DFT results

crystal & space group & system & method & ²⁷Al CQ [MHz] & Voronoi atomic spin population ρ [electrons] \\
\hline
wurtzite AlN & - & Zr incorporated on the Al sublattice neighboring Zr incorporated on the Al sublattice, charge +1, spin 1/2, about Cs symmetry, nucleus: Al with 4 N at 1.88 to 1.89 Å, 5.33 Å from the atom with the most spin & PBEsol on HSE06 geometries & 1.42 & 0.004 \\
theta-Al2O3 & C2/m & Hf on Al's site next to Si on Al's site, charge -1, spin 1/2, on the Al site with 4 O at a mean 1.77 Å and the Al site with 6 O at a mean 1.93 Å, about Cs symmetry, nucleus: Al with 4 O at 1.76 to 1.81 Å, 2.98 Å from the atom with the most spin, mean of 2 alike & r2SCAN on HSE06 geometries & -5.25 & 0.159 \\